BrI₂Li₂Tl (space group P-4m2) / r2SCAN+rVV10 / main component Vzz of the EFG tensor at Li -0.033 ×10²¹ V/m² / Li-site field-gradient asymmetry parameter 0.64 / magnitude of the Li quadrupole coupling constant 0.032 MHz / Li NQR frequency ν_NQR (highest line) 0.017 MHz / main component Vzz of the EFG tensor at Tl 0.29 ×10²¹ V/m² / Tl-site field-gradient asymmetry parameter 0.00
InK₂P₂S₇ (space group C2/m) / r2SCAN+rVV10 / main component Vzz of the EFG tensor at K 0.46 ×10²¹ V/m² / K-site field-gradient asymmetry parameter 0.74 / magnitude of the K quadrupole coupling constant 0.669 MHz / K NQR frequency ν_NQR (highest line) 0.364 MHz / main component Vzz of the EFG tensor at In -6.78 ×10²¹ V/m² / In-site field-gradient asymmetry parameter 0.36